First-principles data

- Ti2InN MAX phase, (0001) plane strained biaxially by +1.5%: r2SCAN density of states within about 0.2 eV of the Fermi level 0.612 states/eV per atom, energy relative to the unstrained cell 4.197 meV/atom, mean in-plane stress, positive in tension 2.833 GPa
- TiNi5As (P4/mmm): optPBE-vdW density of states within about 0.2 eV of the Fermi level 0.464 states/eV per atom
- HfTaSnSe6 (Cm), under 3 GPa pressure: rev-vdW-DF2 density of states within about 0.2 eV of the Fermi level 0.254 states/eV per atom
- Nb2PtAl3 (R-3m): TASK density of states within about 0.2 eV of the Fermi level 0.399 states/eV per atom
- Cu4Zn3 (Immm), under 5 GPa pressure: HISS density of states within about 0.2 eV of the Fermi level 0.215 states/eV per atom
- In3Ga2NSb4 (Imm2): PBEsol density of states within about 0.2 eV of the Fermi level 0.169 states/eV per atom
- Ta3B2 (P4/mbm), uniaxial [100] strain of +1%: r2SCAN density of states within about 0.2 eV of the Fermi level 0.243 states/eV per atom, energy relative to the unstrained cell 1.901 meV/atom, uniaxial stress, positive in tension 4.863 GPa
- CePdAs2 (P4/nmm): PBEsol density of states within about 0.2 eV of the Fermi level 0.927 states/eV per atom